Computed values

rhombohedral yttrium oxyfluoride, Y-site Er (ErY)
functional: HSE06
nearest-neighbour Er–O distance, charge state 0: 2.26 angstrom
Δr(Er) from the lattice site, q = 0: 0.01 angstrom
nearest-neighbour Er–O distance, charge state -1: 2.26 angstrom
Δr(Er) from the lattice site, q = -1: 0.06 angstrom
nearest-neighbour Er–O distance, charge state -2: 2.25 angstrom
Δr(Er) from the lattice site, q = -2: 0.13 angstrom